First-principles data

* F-43m GaAs with [Ca_Ga] = 1.4×10²¹ cm⁻³ (6.25% of Ga sites), periodic dopants in the neutral charge state, lattice vectors of the r2SCAN-relaxed undoped host, spin-orbit effects omitted: LAK on r2SCAN geometries (remark: not checked against measurements) rms hole–defect scattering matrix element of the dopant multiplied by supercell volume Ω, for q = 0.78 Å⁻¹ at 0.29 eV from the valence band maximum 82 eV Å³
* F-43m SiGe with [Cd_Ge] = 1.5×10²¹ cm⁻³ (6.25% of Ge sites), chemically ordered alloy, periodic neutral impurities, r2SCAN lattice of the undoped host, spin-orbit coupling neglected: TASK on r2SCAN geometries (remark: not checked against measurements) rms hole–defect scattering matrix element of the dopant multiplied by supercell volume Ω, for q = 0.80 Å⁻¹ at 0.36 eV from the valence band maximum 240 eV Å³